DFT results

When CrRh (space group Cmmm) is calculated with DFT (r2SCAN), the real part of the dielectric constant at a wavelength of 633 nm is 0.39 and the imaginary relative permittivity (2nk) at 633 nm is 28.